DFT results

Pr2NBr2Cl (Ibam)
functional: hybrid DFT (HSE06)
remark: 4f levels left out
calculated electronic band gap: 4.08 eV